* WNb2Ta3C6 (space group P-62m, #189): PBE (remark: doubtful: it includes the strain energy of another functional's geometry) alloy formation enthalpy from the P-6m2 parent compounds TaNbC2 and TaWC2 16.66 meV per atom
* Mo2Ta (space group Fmmm, #69): r2SCAN+SOC DOS within ~0.2 eV of EF 0.482 states/eV per atom, average band velocity magnitude at EF 7.774 10⁵ m/s
* cadmium chloride (CdCl2) (space group R-3m, #166), nanosheet, 1 layer: r2SCAN+D3(BJ) EA 3.7 eV
* (110)-oriented AlGaNiRu surface (space group P4mm, #99), 4.2 Å film: PBE (remark: doubtful: it includes the strain energy of another functional's geometry) surface energy γ 1.7 J/m^2
* silver (Ag), (110) facet, 5.7 Å film: LDA density of states at the Fermi level 0.319 states/eV per atom
* ordered Ta0.5Nb0.5C (space group Pmma, #51), Pb_Nb, 1 in 8: PBE DOS within ~0.4 eV of EF 0.404 states/eV per atom
* CdTe, (110) film, about 9 Å thick: HSE06@PBE computed E_gap 2.2 eV
* WSiC2 (space group P3m1, #156), V_W^0 (site 2 of 3), 48-atom cell: r2SCAN DOS within ~0.4 eV of EF 0.330 states/eV per atom